DFT results

[DFT (PBE)] arsenopyrite iron arsenic sulfide: heat of formation = -0.46 eV atom⁻¹
[r2SCANh] Ba5Ta4O15 (P-3m1): heat of formation = -3.33 eV atom⁻¹
[DFT (PBE)] Na3MnO4 (Pmn21, orthorhombic): heat of formation = -1.71 eV atom⁻¹
[DFT (r2SCAN)] ScCo2Sn3 (P-4m2): heat of formation = -0.16 eV atom⁻¹
[DFT (r2SCAN)] vanadium dioxide (Pbcn, orthorhombic), spin-unpolarized: heat of formation = -2.53 eV atom⁻¹ [expt.: VO2 (P21/c): formation enthalpy -738 kJ/mol (298 K)]
[DFT (r2SCAN)] Rb(HF)F·H2O (Cc): heat of formation = -1.79 eV atom⁻¹
[r2SCAN+rVV10] As2TeSe2 (P21/c, monoclinic): heat of formation = -0.10 eV atom⁻¹
[r2SCAN+D3] enargite-type copper selenophosphate: heat of formation = -0.19 eV atom⁻¹